{"formula": "amorphous Si3N4 with 4.3 NH2 and 4.3 NH per nm², carrying the product of N-H* + CoCp2 → N-Co(C5H5)* + CpH", "case": "H2 adsorbed, A = 1.16 nm², P = 10 Pa", "xc": "transition-state theory on r²SCAN+rVV10", "remark": "not checked against measurements; a bond of the adsorbed molecule is much longer than in the gas; includes a rearrangement of the surface; one patch of a glass that a learned potential made; the precursor's own reaction is doubtful; the reference surface relaxed to a lower form; the slab has a lower form", "log10 of the equilibrium fractional coverage by the intact molecule, ignoring reactions (250 °C)": -7.8}
{"formula": "clean ruthenium (0001) surface", "case": "H2O adsorbed on a full inhibitor layer of butyl(dimethylamino)dimethylsilane (bound by SiMe2(nBu)(NMe2) → SiC8H20N* + ½ H2; 1.9 per nm²), A = 1.57 nm², P = 10 Pa", "xc": "transition-state theory on r²SCAN+rVV10", "remark": "this method missed its lab check on layers' densities and losses", "log10 of the equilibrium fractional coverage by the intact molecule, ignoring reactions (250 °C)": -7.7}
{"formula": "Si(100)-2×1 fully covered by H–Si–Si–NH2 dimers with the same orientation along the row", "case": "MoO2Cl2 adsorbed on a full inhibitor layer of butanethiol (bound by BuSH + NH2* → C4H9S* + NH3; 3.4 per nm²), less one molecule per cell,, A = 1.18 nm², P = 10 Pa", "xc": "transition-state theory on HSE06-D3(BJ)//r²SCAN+rVV10", "remark": "not checked against measurements; with estimated vibrations", "log10 of the equilibrium fractional coverage by the intact molecule, ignoring reactions (400 °C)": -2.4}
{"formula": "hydroxylated hexagonal La2O3(0001), with 10.0 OH per nm²", "case": "tetrakis(dimethylamido)hafnium adsorbed on a full inhibitor layer of aniline (bound by aniline + OH* → C6H6N* + H2O; 3.3 per nm²), 1.20 nm² cell, gas at 10 Pa", "xc": "transition-state theory on r²SCAN+rVV10", "remark": "not checked against measurements; the slab has a lower form; the surface has many forms, and lower ones may exist; with estimated vibrations", "log10 of the equilibrium fractional coverage by the intact molecule, ignoring reactions (250 °C)": -8.5}
{"formula": "methylated amorphous SiO2 (a model of SiOCH), with 2.8 Si-CH3 and 1.4 OH per nm², carrying the product of O-H* + Mo(MeCp)(CO)2(NO) → O-Mo(CO)2(NO)* + MeCpH", "case": "H2 adsorbed, 1.45 nm² cell, gas at 10 Pa", "xc": "transition-state theory on optB88-vdW//r²SCAN+rVV10", "remark": "not checked against measurements; one patch of a glass that a learned potential made; the slab may have a lower form", "log10 of the equilibrium fractional coverage by the intact molecule, ignoring reactions (250 °C)": -10.1}
{"formula": "bare amorphous HfO2", "case": "tricarbonyl(trimethylenemethane)ruthenium adsorbed on a full inhibitor layer of aniline (bound by aniline → C6H6N* + H*; 1.7 per nm²), less one molecule per cell,, 1.19 nm² cell, gas at 10 Pa", "xc": "transition-state theory on optB88-vdW//r²SCAN+rVV10", "remark": "not checked against measurements; one patch of a glass that a learned potential made; the reference layer relaxed to a lower form; with estimated vibrations", "log10 of the equilibrium fractional coverage by the intact molecule, ignoring reactions (250 °C)": -3.5}
{"formula": "amorphous Al2O3 with 7.2 OH per nm²", "case": "(cyclopentadienyl)indium adsorbed on a full inhibitor layer of aniline (bound by aniline + OH* → C6H6N* + H2O; 4.5 per nm²), less one molecule per cell,, 1.11 nm² cell, gas at 10 Pa", "xc": "transition-state theory on rev-vdW-DF2//r²SCAN+rVV10", "remark": "not checked against measurements; one patch of a glass that a learned potential made; the slab has a lower form; with estimated vibrations", "log10 of the equilibrium fractional coverage by the intact molecule, ignoring reactions (250 °C)": -9.2}
{"formula": "clean tungsten (110) surface", "case": "H2O adsorbed on a full inhibitor layer of (dimethylamino)dimethyl(octyl)silane (bound by SiMe2(nOct)(NMe2) → SiC11H26N* + CH3*; 1.3 per nm²), A = 1.48 nm², P = 10 Pa", "xc": "transition-state theory on optB88-vdW//r²SCAN+rVV10", "remark": "r2SCAN+rVV10 missed its lab check on layers' densities and losses", "log10 of the equilibrium fractional coverage by the intact molecule, ignoring reactions (250 °C)": -9.9}